| crystal | symmetry | system | functional | remark | formation energy per atom [eV atom⁻¹] |
|---|---|---|---|---|---|
| Ti₄CN₃ | Cmmm, orthorhombic | - | MACE-MPA-0 (machine-learned potential) | - | -1.6 |
| CuI | - | two-dimensional (2D) nanosheet | revPBE+D3(BJ) | - | -0.2 |
| CdZnTe2 | P3m1 | - | LDA | - | -0.4 |
| Ta2NbCN2 | Amm2 | - | r2SCAN | - | -1.1 |
| CoPt2Ni2 | R3m | - | PBEsol | - | 0.0 |
| ZrTiSi2 | Pmn21 | - | AM05 | doubtful: it includes the strain energy of another functional's geometry | -0.9 |
| MoWN₂ | P-3m1, trigonal | superlattice period 3 + 3 | PBE | - | -0.3 |
| HgZnSTe | P3m1, trigonal | - | SevenNet-0 (machine-learned potential) | - | -0.4 |
| InGaSeTe | - | sheet | SevenNet-0+D3(BJ) (machine-learned potential) | - | -0.3 |
| In₄AsPSb₂ | Pm, monoclinic | superlattice period 1 + 1 | PBEsol | - | -0.1 |
| ScInB₂N₄ | P3m1, trigonal | superlattice period 1 + 1 | PBE | doubtful: it includes the strain energy of another functional's geometry | -0.2 |
| FeCoPtNi | Pmmm, orthorhombic | - | PET-OMat-S (machine-learned potential) | - | -0.2 |
| AlGaNP | Pm, monoclinic | superlattice period 1 + 1 | PET-MAD-S 1.6 (machine-learned potential) | - | -0.6 |
| KTlPb₂I₆ | Amm2, orthorhombic | superlattice period 1 + 1 | LDA | doubtful: it includes the strain energy of another functional's geometry | -1.1 |
| Mn₂Pt₃Ni₃ | Pmmm, orthorhombic | - | revPBE | doubtful: it includes the strain energy of another functional's geometry | -0.3 |
| TiSnSe2S2 | P3m1 | 2 + 2 superlattice | PBE+D3(BJ) | - | -0.8 |
| In₃NAs₂ | Imm2, orthorhombic | - | LDA | - | -0.1 |
| MgZnCd2Te4 | P-4m2 | 2 + 2 superlattice | PET-MAD-S 1.6 (machine-learned potential) | - | -0.7 |
| MgSnO₃ | R3m, rhombohedral | - | PBE | doubtful: it includes the strain energy of another functional's geometry | -1.9 |
| ZrTiN2 | C2/m | - | LDA | - | -2.1 |
| Fe₂SbTe | P-6m2, hexagonal | - | MACE-MPA-0 (machine-learned potential) | - | 0.0 |
| K₂PtSeS | Pmmn, orthorhombic | superlattice period 2 + 2 | PET-MAD-S 1.6 (machine-learned potential) | - | -1.1 |
| Sr₂HfTaO₆ | P4/mmm, tetragonal | superlattice period 2 + 2 | PBEsol | - | -3.2 |
| Y₂TaNbO₈ | P1, triclinic | superlattice period 2 + 2 | PW91 | doubtful: it includes the strain energy of another functional's geometry | -3.2 |
| TaNbCN | P3m1, trigonal | superlattice period 1 + 1 | PBEsol | - | -0.8 |
| Ti2MoWSe8 | P-6m2 | 1 + 1 superlattice | LDA | doubtful: it includes the strain energy of another functional's geometry | -0.8 |
| Sc₄AlGaN₆ | Pmmn, orthorhombic | superlattice period 2 + 2 | PET-MAD-S 1.6+D3(BJ) (machine-learned potential) | - | -1.8 |
| GaAlAs₂ | Cm, monoclinic | - | PBE | doubtful: it includes the strain energy of another functional's geometry | -0.4 |
| SrCaScReO₆ | F-43m, cubic | superlattice period 1 + 1 | r2SCAN | doubtful: it includes the strain energy of another functional's geometry | -2.9 |
| LaYCl₆ | P-6, hexagonal | - | PBE | doubtful: it includes the strain energy of another functional's geometry | -2.4 |
| LaGe₂ | P6/mmm, hexagonal | - | optB88-vdW | doubtful: it includes the strain energy of another functional's geometry | -0.6 |
| Pd₄SiGe₃ | Pm, monoclinic | - | r2SCAN | - | -0.4 |